Task: estimate the DD-PBE0 on HSE06 geometries result for a carbon-vacancy complex (v_Ge–C_Ge) in diamond-cubic Ge (at the measured lattice, charge -3, spin 1/2, about Cs symmetry, nucleus: Ge with 4 Ge at 2.45 to 2.46 Å, 5.81 Å from the atom with the most spin) (remark: the isotropic part lacks core polarization).
Answer: isotropic ⁷³Ge hyperfine coupling a -1.80 MHz and axial ⁷³Ge hyperfine coupling b (A∥ = a + 2b) -0.69 MHz

Q: What does HISS give for a Si vacancy near the interface of SiO2 on 4H-SiC(1-100) (1.9 Å into the 4H-SiC from interface 1, at a site bonded to 4 C) (remark: one site in one model; the same calculation in HSE06 missed its lab check)?
A: The effective correlation energy U (charge -2) is 0.59 eV and the effective correlation energy U (charge -3) is 0.69 eV.

Q: What does r2SCAN meta-GGA give for cleavage through a sheet of Si on Ta sites in the (10-10) plane of TaN (P-6m2) (WC-type structure, 2.95 Si per nm² or 1 per 4 primitive cells of the plane, neutral cell, cut between atomic planes 1.70 Å apart, with N outermost on one side and Ta on the other) (remark: not checked against measurements; r2SCAN probably overstates the clean faces' magnetism; the clean faces are a reconstruction, which may need heat to form)?
A: The change in the relaxed work of separation per Si atom (its segregation energy from the crystal to the new surface, negative if it embrittles) is -0.99 eV, the relative change in the relaxed work of separation (from the pure crystal's) is -11.3 % and the relaxed work of separation (both faces together) is 3.70 J/m².

Task: estimate the HSE06 hybrid DFT result for a V_O defect in the vicinity of the interface between HfO2 and the Ga-terminated (001) surface of GaAs (2.3 Å into the amorphous HfO2 from interface 2, the lower cation-terminated (001) face of GaAs against HfO2, at a site bonded to 3 Hf) (remark: one site in one model; the defect moves or rebonds away from this site).
Answer: net spin moment (charge state +2) 0.00 μB and shortest distance across the vacancy, Hf-Hf (charge state +2) 3.36 Å

Q: What does r2SCAN meta-GGA give for chlorine hopping between interstitial positions in W (Pm-3n, no. 223) (at the highest saddle for diffusion in three dimensions, Cl next to 5 W)?
A: The Bader charge of Cl is -1.01 e and the Bader volume of Cl is 12.7 Å³.

Task: estimate the r2SCAN meta-GGA result for an In atom (bonded to 5 O; 3.51 Å from the defect) at interstitial H (charge -1; as H on metal; nearest metals Ga at 1.5 Å, In at 2.5 Å, Ga at 2.6 Å, Ga at 3.1 Å and In at 3.4 Å) in amorphous indium-gallium oxide (2:1 In:Ga) (remark: such values missed their lab check, which had only other elements; a learned potential made the glass; usually not the lowest form at this charge; includes a lasting rearrangement of the glass).
Answer: quadrupole coupling C_Q of ¹¹⁵In 295 MHz and field-gradient asymmetry η 0.67

Q: What does r2SCAN meta-GGA give for a Zn atom (bonded to 4 O; 3.62 Å from the defect) at an O vacancy (charge +2; the missing O was bonded to 1 In, 1 Ga and 1 Zn; nearest metals Ga at 2.2 Å, In at 2.5 Å, Zn at 2.6 Å, In at 3.1 Å and Ga at 3.5 Å) in amorphous indium gallium zinc oxide with an atomic ratio of In:Ga:Zn = 3:2:1 (remark: such values missed their lab check; a learned potential made the glass)?
A: The quadrupole coupling C_Q of ⁶⁷Zn is 25.0 MHz and the field-gradient asymmetry η is 0.64.

Task: estimate the HSE06 ΔSCF on r2SCAN+rVV10 geometries result for a surface Zr atom (bonded to 6 O, and to F of the adsorbate; 1.3 Å below the adsorbate-free surface's top heavy atom) beside reacted SiMe3F (split into C3H9Si (on O) and F (on Zr)) on clean (-111) face of ZrO2 in the monoclinic phase (coverage 0.75 per nm²) (remark: its lab check passed, but had no case like this; its calibration, in a metal, may not carry over; other products may be lower; less sure for a transition metal in a compound).
Answer: core-level Zr 3d5/2 binding energy (from the vacuum level of the adsorbate-free surface, calibrated to one measured line) 186.89 eV